crystal, system, functional, remark, log10 of the binding constant at 25 °C
formation of [Sn(NH₃)₄]²⁺ from [Sn(NH₃)₃(H₂O)₂]²⁺ and NH₃ with release of 2 H₂O in aqueous solution, -, PBE0-D3(BJ)/SMD//B3LYP-D4 with 12 explicit outer waters, the same calculation in ωB97M-V/SMD missed its lab check; the method's mean absolute error on like measurements is 2.2 log units, 0.5
Cl⁻ coordination to aqueous [AuCl(H₂O)₃]²⁺ forming [AuCl₂(H₂O)₂]⁺ and releasing H₂O, -, PBE0-D3(BJ)/SMD//B3LYP-D4 with 12 explicit outer waters, the same calculation in ωB97M-V/SMD missed its lab check; the method's mean absolute error on like measurements is 2.2 log units, 6.4
[Bi(H₂O)₈]³⁺(aq) + C₂H₃O₂⁻(aq) ⇌ [Bi(C₂H₃O₂)(H₂O)₆]²⁺(aq) + 2 H₂O, "ligand, in any protonation state: acetate", LC-ωPBE-D3(BJ)/SMD//B3LYP-D4 with no outer waters, the same calculation in ωB97M-V/SMD missed its lab check; the method's mean absolute error on like measurements is 8.8 log units, 12.4
the aqueous equilibrium [Zr(H2O)8]⁴⁺ + F⁻ ⇌ [ZrF(H2O)7]³⁺ + H2O, -, LC-ωPBE-D3(BJ)/SMD//B3LYP-D4 with no outer waters, the same calculation in ωB97M-V/SMD missed its lab check; the method's mean absolute error on like measurements is 8.8 log units, 26.3